| Compound | System | Method | Remark | ΔEB(Ta 4f7/2) relative to the substrate line [eV] |
|---|---|---|---|---|
| clean, distorted cubic TaN(100) surface | surface Ta atom (bonded to 5 N, and to N of the adsorbate; 0.6 Å below the adsorbate-free surface's top heavy atom) beside intact adsorbed HNMe2, coverage 0.65 per nm² | PBEsol ΔSCF on r2SCAN+rVV10 geometries | its lab check passed, but had no case like this; the thin slab distorts; the surface is metastable, as it has a lower form; the slab is probably too thin, so it may be 0.4 eV off | -0.15 |